Computed values

compound & space group & functional & phonon contribution to the Helmholtz free energy (T = 50 K) [meV atom⁻¹] & phonon contribution to the Helmholtz free energy (T = 100 K) [meV atom⁻¹] & phonon contribution to the Helmholtz free energy (T = 200 K) [meV atom⁻¹] & phonon contribution to the Helmholtz free energy (T = 298 K) [meV atom⁻¹] & phonon contribution to the Helmholtz free energy (T = 600 K) [meV atom⁻¹] & phonon contribution to the Helmholtz free energy (T = 1000 K) [meV atom⁻¹] \\
\hline
Sc₃SbTe₃ & I4₁32, #214 & r²SCAN+rVV10 & 25 & 20 & -3 & -38 & -187 & -445 \\
C15 TaCo₂ & - & r²SCAN & 35 & 32 & 15 & -12 & -138 & -363 \\
LiBa4CuO4(CO3)2 & I-42m & r²SCAN & 74 & 71 & 58 & 38 & -61 & -246 \\
NdBi₂O₄I & P4/mmm, #123 & r²SCAN & 43 & 40 & 22 & -4 & -126 & -345 \\